Ga2 Y3 Zn1 (I4/mmm, No. 139), -3% biaxial strain parallel to (001) by SevenNet-0 (machine-learned potential) -> energy relative to the unstrained cell 8.436 meV/atom, mean in-plane stress, positive in tension -1.904 GPa
ordered Mg0.25Hg0.75Se (Pc, No. 7), +2% uniaxial deformation along [001] by r²SCAN -> energy relative to the unstrained cell 1.503 meV/atom, uniaxial stress, positive in tension 0.862 GPa
Ag1 Ba2 O6 Sb1 (I4/m, No. 87), -2.4% uniaxial deformation along [001] by SevenNet-0+D3(BJ) (machine-learned potential) -> energy relative to the unstrained cell 2.088 meV/atom, uniaxial stress, positive in tension -1.824 GPa
β-Bi2O3, -0.5% uniaxial deformation along [110] by r²SCAN -> energy relative to the unstrained cell 0.162 meV/atom, uniaxial stress, positive in tension -0.355 GPa
Sc3RuIr2Al3 (P-62m), -2.4% uniaxial strain along [0001] by MACE-MPA-0 (machine-learned potential) -> energy relative to the unstrained cell 4.289 meV/atom, uniaxial stress, positive in tension -3.614 GPa
zinc-blende GaN (F-43m, No. 216), -1.6% uniaxial deformation along [110] by MACE-MPA-0 (machine-learned potential) -> energy relative to the unstrained cell 2.364 meV/atom, uniaxial stress, positive in tension -4.066 GPa
Au1 Hg1 Ni10 (C2/m, No. 12), under +2.25% shear between [010] and [100] by r²SCAN (remark: doubtful) -> energy relative to the unstrained cell 2.149 meV/atom, shear stress 2.556 GPa
rhombohedral As, ε = +4.5% along [11-20], all other strain components zero by LDA -> energy relative to the unstrained cell 19.63 meV/atom, uniaxial stress, positive in tension 6.482 GPa
Ga3 Sb1 Se4 Te2 (Cm, No. 8), -0.8% uniaxial deformation along [100] by r²SCAN -> energy relative to the unstrained cell 0.302 meV/atom, uniaxial stress, positive in tension -0.359 GPa
B6 Nb5 (Cmmm, No. 65), +1% uniaxial deformation along [010] by CHGNet 0.3.0 (machine-learned potential) -> energy relative to the unstrained cell 0.575 meV/atom, uniaxial stress, positive in tension 1.722 GPa
C1 Ge3 Sn4 (P3m1, No. 156), under +3.6% shear between [0001] and [1-100] by PET-OMat-S (machine-learned potential) -> energy relative to the unstrained cell 2.472 meV/atom, shear stress 0.822 GPa
ordered Hf0.5Zr0.5STe, ultrathin sheet, uniaxially strained in-plane by +0.5%, normal to a shortest lattice vector by r²SCAN -> energy relative to the unstrained cell 0.164 meV/atom, uniaxial stress, positive in tension 0.320 N/m
F5 O1 V2 (C2, No. 5), -1.2% biaxial strain parallel to (001) by SevenNet-l3i5 (machine-learned potential) -> energy relative to the unstrained cell 0.342 meV/atom, mean in-plane stress, positive in tension -0.344 GPa
Ti2ZnN MAX phase, +2% biaxial strain parallel to (0001) by CHGNet 0.3.0 (machine-learned potential) -> energy relative to the unstrained cell 5.867 meV/atom, mean in-plane stress, positive in tension 3.380 GPa
Co3 Mn1 (P6_3/mmc, No. 194), -2% biaxial strain parallel to (0001) by MACE-MPA-0 (machine-learned potential) -> energy relative to the unstrained cell 9.246 meV/atom, mean in-plane stress, positive in tension -7.123 GPa
SrSiO3 (Pm-3m), -1.5% biaxial strain in the (001) plane, other dimensions held by PBEsol -> energy relative to the unstrained cell 7.747 meV/atom, mean in-plane stress, positive in tension -8.255 GPa
InAlO3 (R3c), -2% biaxial strain in the (10-10) plane by MACE-MPA-0+D3(BJ) (machine-learned potential) -> energy relative to the unstrained cell 7.822 meV/atom, mean in-plane stress, positive in tension -6.175 GPa
D019 Ti3In (P63/mmc), +1% uniaxial strain along [1-100], other dimensions held by SevenNet-l3i5 (machine-learned potential) -> energy relative to the unstrained cell 0.718 meV/atom, uniaxial stress, positive in tension 1.264 GPa
Al2 Cu1 In1 O4 (P-6m2, No. 187), -2.25% uniaxial deformation along [11-20] by PET-MAD-S 1.6 (machine-learned potential) -> energy relative to the unstrained cell 5.086 meV/atom, uniaxial stress, positive in tension -6.868 GPa
As1 Cs2 F6 Rb1 (Fm-3m, No. 225), +1.2% biaxial strain parallel to (110) by MACE-MPA-0 (machine-learned potential) -> energy relative to the unstrained cell 0.889 meV/atom, mean in-plane stress, positive in tension 0.519 GPa
C6HF5O (Cc, No. 9), -1% uniaxial deformation along [100] by rVV10 -> energy relative to the unstrained cell 0.054 meV/atom, uniaxial stress, positive in tension -0.135 GPa
alpha-PbO2 (Pbcn, No. 60), -0.8% uniaxial deformation along [100] by r²SCAN -> energy relative to the unstrained cell 0.245 meV/atom, uniaxial stress, positive in tension -0.681 GPa
As3 Nb2 P3 Ta3 V1 (C2, No. 5), +3% uniaxial deformation along [001] by r²SCAN -> energy relative to the unstrained cell 13.87 meV/atom, uniaxial stress, positive in tension 8.880 GPa
thortveitite-type In2Si2O7, -1.6% uniaxial deformation along [001] by PBEsol -> energy relative to the unstrained cell 1.524 meV/atom, uniaxial stress, positive in tension -2.255 GPa
PoSe2 (R-3m), +3% uniaxial strain along [1-100] by r2SCAN+rVV10 -> energy relative to the unstrained cell 5.136 meV/atom, uniaxial stress, positive in tension 1.894 GPa
As2 Ba4 N1 P1 Zn2 (Pm, No. 6), (001) biaxial strain, ε_∥ = -1.5%, ε_⊥ = 0 by r²SCAN -> energy relative to the unstrained cell 4.391 meV/atom, mean in-plane stress, positive in tension -1.558 GPa
Sc4S3 (Cmmm), -3% biaxial strain in the (001) plane by PET-OMat-S (machine-learned potential) -> energy relative to the unstrained cell 18.00 meV/atom, mean in-plane stress, positive in tension -5.402 GPa
Ag1 Al1 O2 (P6_3/mmc, No. 194), under +4.5% shear between [0001] and [11-20] by MACE-MPA-0 (machine-learned potential) -> energy relative to the unstrained cell 2.323 meV/atom, shear stress 1.434 GPa
Ag2 S4 Sn1 Sr1 (I222, No. 23), ε = -2.4% along [010], all other strain components zero by PET-OMAD-S+D3(BJ) (machine-learned potential) -> energy relative to the unstrained cell 2.910 meV/atom, uniaxial stress, positive in tension -1.847 GPa
Bi1 Cs1 H1 In1 (P3m1, No. 156), +2% biaxial strain parallel to (0001) by r2SCAN+rVV10 -> energy relative to the unstrained cell 4.326 meV/atom, mean in-plane stress, positive in tension 1.055 GPa
ordered Ba0.5Sr0.5ZrO3 (Imm2, No. 44), -1% uniaxial deformation along [100] by rSCAN -> energy relative to the unstrained cell 1.155 meV/atom, uniaxial stress, positive in tension -2.372 GPa
Co1 Nb5 W4 (P4/mmm, No. 123), +3% biaxial strain parallel to (100) by SevenNet-0 (machine-learned potential) (remark: not the ground state) -> energy relative to the unstrained cell 17.85 meV/atom, mean in-plane stress, positive in tension 5.630 GPa